At the DFT (PBEsol) level, B3InN4 [#215] ((111) in-plane biaxial strain of -1%) shows a strain energy E_s of 2.911 meV/atom and an average in-plane stress (tensile positive) of -5.549 GPa.

According to WC, H6PdSr [#166] (uniaxially strained by -0.75% along [0001]) has a strain energy E_s of 0.085 meV/atom and a uniaxial stress (tension positive) of -0.380 GPa.

At the HSEsol level, Ca3GaO [#221] ((001) in-plane biaxial strain of -1.6%) (remark: doubtful: the k-mesh, or the interpolation on it, may be too coarse) shows a strain energy E_s of 4.812 meV/atom and an average in-plane stress (tensile positive) of -2.130 GPa.

At the MACE-MPA-0 (machine-learned potential) level, CdTe (uniaxially strained by -1.6% along [110]) shows a strain energy E_s of 0.998 meV/atom and a uniaxial stress (tension positive) of -0.546 GPa.